Calculated properties

crystal, symmetry, functional, remark, net magnetic moment [μB/atom]
BiLaTe, P4/nmm, r2SCAN, -, 0.00
Fe3CoNi6, P21/m, r2SCAN, -, 1.49
Ir3Si4Zr2, Cmce, r2SCAN, -, 0.00
CaN2Zr, I4_1/amd, r2SCAN, -, 0.00
MgCd11Zn4S16, I-42m, r2SCANh, -, 0.00
CaO6PtTe, P312, r2SCAN, -, 0.00
MgRh2Si, Fm-3m, r2SCAN, -, 0.00
MoCo2B4, Immm, r2SCAN, -, 0.00
GaGeSe, R-3m, HSE06, -, 0.00
AgLaPb, P6_3mc, r2SCAN, -, 0.00
1T-platinum disulfide, P-3m1, optB88-vdW, -, 0.00
AlBa3O5, Pnma, r2SCAN, -, 0.00
Au9Zn4, I4/m, r2SCAN, -, 0.00
O16RhSn7, R-3, r2SCANh, -, 0.00
AgAlCr4Te8, F-43m, r2SCAN, the magnetic order is undecided, 0.86
O8Sn2Te3, Cmcm, r2SCAN, -, 0.00